First-principles data

Compound; Space group; Case; Functional; Remark; Result
RhBaSiGe2; Fmm2; -; r2SCAN meta-GGA; -; "density of states within about 0.4 eV of the Fermi level 0.410 states/eV per atom; highest zone-centre vibration of the computed cell 264.7 cm⁻¹; energy of mixing from BaRhGe3 and BaRhSi3 in the I4mm structure 16.19 meV/atom"
Al2NiPtCo2; P4mm; -; LAK; -; net moment 0.4 μB/atom
Pt5Co; P4/mmm; -; MACE-MPA-0 (machine-learned potential); -; lowest optical phonon at the zone centre (negative if imaginary) 53.86 cm⁻¹
Hg2PbSSe2; P3m1; -; r2SCAN+SOC; -; energy of formation -0.3 eV/atom
diphosphorus triselenide (P2Se3); P-3m1; -; MACE-MPA-0+D3(BJ) (machine-learned potential); -; volume 21 Å³/atom
MgMn3STe3; C2; -; HISS; doubtful; mean electron mass 0.38 m_e
stannite Cu2ZnGeS4; I-42m; -0.5% biaxial strain in the (001) plane; r2SCAN meta-GGA; -; "energy relative to the unstrained cell 0.292 meV/atom; mean in-plane stress, positive in tension -0.514 GPa"
Ta2Hf2CN3; Cmmm; on the lattice of Hf2Zr2CN3; r2SCAN meta-GGA; -; "mean distance to the nearest neighbour 2.229 Å; mean distance from the Ta site to its 6 nearest neighbours 2.298 Å"
BiSc2S4; C2/m; -; vdW-DF2; -; volume 26 Å³/atom
Ni2GeO4; Fd-3m; -1% biaxial strain in the (001) plane; HSE06 hybrid DFT; -; "density 6.118 g/cm³; mean distance to the nearest neighbour 1.850 Å; shortest distance from Ni to its first shell of neighbours 2.044 Å; longest distance from Ni to its first shell of neighbours 2.070 Å; strain normal to the (001) plane 0.960 %"
PbCd3Se4; Pm-3m; -; DFT (PBEsol); -; "density of states within about 0.4 eV of the Fermi level 0.150 states/eV per atom; shear modulus (Hill average) 28.58 GPa; Young's modulus (Hill average) 74.84 GPa; highest zone-centre vibration of the computed cell 150.6 cm⁻¹; Poisson's ratio (Hill average) 0.309; longitudinal speed of sound in a polycrystal 3.716 km/s"
carbon disulfide (CS2); Pa-3; -; rSCAN; doubtful: it includes the strain energy of another functional's geometry; energy of formation 0.2 eV/atom
ScYB4; Immm; -; SevenNet-0 (machine-learned potential); -; "shear modulus (Hill average) 99.13 GPa; Young's modulus (Hill average) 249.7 GPa; Poisson's ratio (Hill average) 0.259; longitudinal speed of sound in a polycrystal 8.321 km/s; transverse speed of sound in a polycrystal 4.743 km/s; elastic Debye temperature 703.1 K"
FeAl; Pm-3m; -; SevenNet-l3i5 (machine-learned potential); without LO-TO splitting; top optical phonon 338 cm-1
ordered In0.2Ga0.6Al0.2N; R3m; +1.6% biaxial strain in the (0001) plane, other dimensions held; HISS; -; "theoretical smallest direct gap 2.795 eV; energy relative to the unstrained cell 8.941 meV/atom; mean in-plane stress, positive in tension 7.379 GPa"
AlMoN2; I41/amd; -; DFT (PBEsol); -; volume 9 Å³/atom
ordered Cs0.5Rb0.5KZnO2; Amm2; -; rMS-RPBEl; -; energy of mixing from RbKZnO2 and CsKZnO2 in the I4mm structure 2.561 meV/atom
Co3MoCr2Ta6; Immm; -; SevenNet-l3i5 (machine-learned potential); -; lowest optical phonon at the zone centre (negative if imaginary) 52.00 cm⁻¹
ZnV3; Pm-3n; on the lattice of V3Au; DFT (PBEsol); -; "density of states within about 0.2 eV of the Fermi level 1.653 states/eV per atom; spin polarisation near the Fermi level -1.12 %; largest spin moment on one atom 0.368 μB"
L12 Au3Pt; Pm-3m; -; DFT (PBEsol); -; "density of states within about 0.4 eV of the Fermi level 0.481 states/eV per atom; highest zone-centre vibration of the computed cell 169.2 cm⁻¹"
Li3VSe2Te2; Cmm2; on the lattice of Li3NbSe2Te2; HISS; without LO-TO splitting; top optical phonon 426 cm-1
ordered Si0.375Ge0.625; Amm2; -; TPSS; doubtful: it includes the strain energy of another functional's geometry; energy of formation 0.0 eV/atom
Ti3Hf; P63/mmc; -; optB88-vdW; -; volume 18 Å³/atom
ordered TiS1.25Te0.75; P3m1; -; r2SCAN+D3(BJ); -; volume 22 Å³/atom
Al2Ga3N4P; Cm; -; HISS; -; mean electron mass 0.26 m_e
wurtzite-kesterite copper zinc silicon sulfide; -; -1% uniaxial strain along [100]; DFT (PBEsol); -; static permittivity 10
Ag2BaS2; I41/amd; -; r2SCAN meta-GGA; -; lowest optical phonon at the zone centre (negative if imaginary) 21.01 cm⁻¹
In6Te5S; Cm; -; PBEsol+D3(BJ); -; "hole mass (harmonic mean over directions) 0.104 m_e; energy of mixing from InTe and InS in the R-3m structure 11.46 meV/atom"
AgRbO2; Pmmm; -; r2SCAN meta-GGA; -; lowest optical phonon at the zone centre (negative if imaginary) 77.68 cm⁻¹
Al6P2As3Sb; P3m1; -; r2SCAN meta-GGA; -; hole mass (harmonic mean over directions) 0.296 m_e
InNb; P21/m; -; HSE06 hybrid DFT; -; theoretical band gap 0.0 eV
Nb4B2SnTe; P-6m2; -2.4% uniaxial strain along [11-20]; r2SCAN+SOC; -; "density of states within about 0.2 eV of the Fermi level 0.406 states/eV per atom; energy relative to the unstrained cell 5.910 meV/atom; uniaxial stress, positive in tension -4.832 GPa"